formula  symmetry  theory  result
C26H20B2Br2N4O4  P-1  r2SCAN+rVV10  hole effective mass at 17° from the normal to the ac plane 2.3 m_e; m_h* at 7° from [101̄] 5.5 m_e; m_h* at 29° from [11̄0] 13 m_e
EuRhIn2  Cmcm  r2SCAN  maximum ρλ over the transport axes 26.1 ×10⁻¹⁶ Ω m²; spin polarisation of the current -29 %
tetragonal Hg₂BiLiS₄  No. 121  r2SCAN+rVV10  calculated bandgap 1.40 eV
tetragonal Al₈Cr₄Y  No. 139  r2SCAN  principal EFG component V_zz at the Y site 4.84 ×10²¹ V/m²; quadrupole asymmetry parameter for yttrium 0.00; principal EFG component V_zz at the Cr site -3.18 ×10²¹ V/m²; quadrupole asymmetry parameter for chromium 0.22; unsigned quadrupole coupling constant (QCC) of Cr 11.5 MHz; highest zero-field quadrupole resonance frequency of the Cr nuclei 5.81 MHz
monoclinic HgPbTl₂Br₄  No. 12  r2SCAN+rVV10  hull distance 41 meV atom⁻¹; cohesive energy 2.65 eV per atom; crystal density 7.21 g cm⁻³; formation energy with SOC -0.759 eV per atom
triclinic C₁₂H₁₆N₂O₃  No. 2  r2SCAN+rVV10  average net Bader charge per C atom 0.29 e; average net Bader charge per H atom 0.10 e; average net Bader charge per O atom -1.03 e; average net Bader charge per N atom -1.00 e
monoclinic Bi₃Ti₇  No. 12  r2SCAN  magnetic moment per atom 0.00 μB per atom
monoclinic C₇H₅BrN₂  No. 14  r2SCAN+rVV10 shifted to the HSE06 gap  refractive index n (λ → ∞) 1.89; high-frequency dielectric constant ε_∞ 3.57; real part of the complex refractive index at 589 nm 1.96; long-wavelength birefringence 0.538; birefringence at 589 nm 0.629; Abbe no. 17
monoclinic BaK₄Ge₃O₉  No. 5  r2SCAN  formation enthalpy -2.10 eV per atom
tetragonal AlZnPd  No. 107  r2SCAN  imaginary part of the dielectric constant due to interband transitions at 0.5 eV 11; imaginary part of the dielectric constant due to interband transitions at 0.75 eV 13; imaginary part of the dielectric constant due to interband transitions at 1 eV 15; imaginary part of the dielectric constant due to interband transitions at 1.25 eV 18; imaginary part of the dielectric constant due to interband transitions at 1.5 eV 24; imaginary part of the dielectric constant due to interband transitions at 2 eV 16
monoclinic TlCs₂TeSe  No. 11  r2SCAN+rVV10  mean atoms-in-molecules (AIM) basin volume for Cs 39.8 Å³; mean atoms-in-molecules (AIM) basin volume for Tl 30.4 Å³; mean atoms-in-molecules (AIM) basin volume for Te 51.6 Å³; mean atoms-in-molecules (AIM) basin volume for Se 45.1 Å³
tetragonal AlGa₃Zn₄La₂  No. 115  r2SCAN  cell volume per atom 19.5 Å^3/atom